{"formula": "Ag2I4BrCl", "sg": "Pm", "xc": "PBEsol", "formation energy [eV per atom]": -0.37}
{"formula": "UGeO4", "sg": "I4_1/amd, tetragonal", "xc": "HSE06", "formation energy [eV per atom]": -2.76}
{"formula": "ZnNiSm2O6", "sg": "C2/m, monoclinic", "xc": "r2SCAN", "remark": "doubtful: it includes the strain energy of another functional's geometry", "formation energy [eV per atom]": -2.36}
{"formula": "Ga2Bi2S5", "sg": "P-3m1", "xc": "TM", "remark": "doubtful: it includes the strain energy of another functional's geometry", "formation energy [eV per atom]": -0.41}
{"formula": "LiAu2Sb", "sg": "P4/mmm, tetragonal", "xc": "HSE06", "remark": "doubtful: it includes the strain energy of another functional's geometry", "formation energy [eV per atom]": -0.23}
{"formula": "Pb6STe5", "sg": "C2/m, monoclinic", "xc": "BEEF-vdW", "remark": "doubtful: it includes the strain energy of another functional's geometry", "formation energy [eV per atom]": -0.41}
{"formula": "Sn2Hf6As", "sg": "P-62m, hexagonal", "xc": "PBEsol", "formation energy [eV per atom]": -0.58}
{"formula": "PbHgSe2", "sg": "Pnma", "xc": "PET-OMAD-S (machine-learned potential)", "formation energy [eV per atom]": -0.33}
{"formula": "Sn3Au3AgIn2", "sg": "P3m1, trigonal", "xc": "r2SCAN", "formation energy [eV per atom]": -0.16}
{"formula": "AuCoBa2N", "sg": "P4/mmm, tetragonal", "xc": "LDA", "remark": "doubtful: it includes the strain energy of another functional's geometry", "formation energy [eV per atom]": -0.64}
{"formula": "GeSi7C2", "sg": "Cm, monoclinic", "xc": "r²SCAN-L", "remark": "doubtful: it includes the strain energy of another functional's geometry", "formation energy [eV per atom]": 0.23}
{"formula": "PbPdF6", "sg": "R-3m, rhombohedral", "xc": "N12", "formation energy [eV per atom]": -1.76}
{"formula": "CuNiLa2Si4", "sg": "Amm2, orthorhombic", "xc": "PBEsol", "formation energy [eV per atom]": -0.79}
{"formula": "V5NiGe4", "sg": "Pm", "xc": "PBEsol", "formation energy [eV per atom]": -0.15}
{"formula": "ZrTlAg3S4", "sg": "P-43m, cubic", "xc": "PBEsol", "formation energy [eV per atom]": -0.59}
{"formula": "HgCu2GeSe2Te2", "sg": "C2, monoclinic", "xc": "MACE-MPA-0 (machine-learned potential)", "formation energy [eV per atom]": -0.20}
{"formula": "Pt5W", "sg": "P-62m, hexagonal", "xc": "PET-OMAD-S (machine-learned potential)", "formation energy [eV per atom]": -0.21}
{"formula": "C4Cl6", "sg": "C2/m, monoclinic", "xc": "LDA", "remark": "doubtful: it relaxed to a cell whose proportions differ from the given one's by over 8%", "formation energy [eV per atom]": 0.05}
{"formula": "HgNi2Sc3", "sg": "P4/mmm, tetragonal", "xc": "PET-OMat-S (machine-learned potential)", "formation energy [eV per atom]": -0.47}
{"formula": "MgHf2O5", "sg": "Cmcm", "xc": "PBEsol", "formation energy [eV per atom]": -3.43}
{"formula": "PdCo4Fe2", "sg": "R3m, rhombohedral", "xc": "TM", "remark": "doubtful: it includes the strain energy of another functional's geometry", "formation energy [eV per atom]": 0.10}
{"formula": "AuLiSe", "sg": "Cmcm, orthorhombic", "xc": "BEEF-vdW", "remark": "doubtful: it relaxed to a cell whose proportions differ from the given one's by over 8%", "formation energy [eV per atom]": -0.65}
{"formula": "Ag4Sc5Si", "sg": "P4/mmm, tetragonal", "xc": "PBEsol", "formation energy [eV per atom]": -0.37}
{"formula": "CuFeSb2O6", "sg": "R3, rhombohedral", "xc": "PBEsol", "formation energy [eV per atom]": -1.17}
{"formula": "Ti2TaBa3O9", "sg": "P-3m1, trigonal", "xc": "PBEsol", "formation energy [eV per atom]": -3.19}
{"formula": "SnCdCu2Se4", "sg": "Ama2, orthorhombic", "xc": "PBEsol", "formation energy [eV per atom]": -0.28}
{"formula": "C4H9NO2S", "sg": "P-1, triclinic", "xc": "r²SCAN+D3(BJ)-ATM", "formation energy [eV per atom]": -0.44}
{"formula": "Nb2WTaSi4As4", "sg": "I4mm, tetragonal", "xc": "r2SCAN", "formation energy [eV per atom]": -0.49}
{"formula": "Al4ZnAs4S", "sg": "R3m, rhombohedral", "xc": "rSCAN", "remark": "doubtful: it includes the strain energy of another functional's geometry", "formation energy [eV per atom]": -0.71}
{"formula": "TaRuPt4", "sg": "F-43m", "xc": "LDA", "remark": "doubtful: it includes the strain energy of another functional's geometry", "formation energy [eV per atom]": 0.05}
{"formula": "Al3Cu2Y", "sg": "P6/mmm, hexagonal", "xc": "PET-OMat-S (machine-learned potential)", "formation energy [eV per atom]": -0.44}
{"formula": "InAg6V", "sg": "P4/mmm, tetragonal", "xc": "r²SCAN+rVV10", "remark": "not the ground state", "formation energy [eV per atom]": 0.11}